Simulation summary

According to r²SCAN+rVV10, a surface Si atom (bonded to Cl and 2 Si, and to O of the adsorbate; 1.9 Å below the adsorbate-free surface's top heavy atom) beside reacted MeCHO (inserted into a surface Si-Si bond) on Cl/Si(100)-(2×1) (1 ML, one Cl per dimer atom) (θ = 0.85 nm⁻²) (remark: other products may be lower) has a bond length Si-Cl of 2.05 Å, a shortest bond length Si-Si of 2.33 Å, a longest bond length Si-Si of 2.36 Å and a bond length Si-O (to the adsorbate) of 1.64 Å.
According to r²SCAN+rVV10, a Si atom (in ClSi; bonded to Cl, and to 3 Ir of the surface) of reacted SiH3Cl (split into ClSi (on Ir) and 3 × H (on Ir)) on clean Ir(111) surface (θ = 0.98 nm⁻²) (remark: other products may be lower) has a bond length Si-Cl of 2.02 Å, a shortest bond length Si-Ir (to the surface) of 2.27 Å, a longest bond length Si-Ir (to the surface) of 2.31 Å and a height above the adsorbate-free surface's top heavy atom of 1.7 Å.
According to r²SCAN+rVV10, a Si atom (in Cl2Si2; bonded to Cl and Si, and to 2 Si and 2 Ti of the surface; one of 2 alike) of reacted Si2Cl6 (split into Cl2Si2 (on Si and Ti), 3 × Cl (on Ti) and Cl (on Si and Ti)) on clean C54-TiSi2(001) (θ = 0.64 nm⁻²) (remark: the thin slab distorts; the surface is metastable, as it has a lower form; other products may be lower) has a bond length Si-Cl of 2.06 Å, a bond length Si-Si of 2.38 Å, a shortest bond length Si-Si (to the surface) of 2.28 Å, a longest bond length Si-Si (to the surface) of 2.50 Å, a shortest bond length Si-Ti (to the surface) of 2.88 Å and a longest bond length Si-Ti (to the surface) of 2.89 Å.
According to r²SCAN+rVV10, a Si atom (in Cl2Si; bonded to 2 Cl, and to Si and Ge of the surface) of reacted SiCl2 (inserted into a surface Ge-Si bond) on H/Si0.5Ge0.5(100)-(2×1) with two H per dimer, one on each atom (θ = 0.82 nm⁻²) (remark: one random arrangement of the alloy; other products may be lower) has a bond length Si-Cl of 2.07 Å, a bond length Si-Si (to the surface) of 2.34 Å, a bond length Si-Ge (to the surface) of 2.37 Å and a height above the adsorbate-free surface's top heavy atom of 1.5 Å.